{"compound": "HfCuSiAs", "space_group": "P4/nmm", "system": "(102) surface", "method": "PBEsol", "surface energy [J/m2]": 1.50}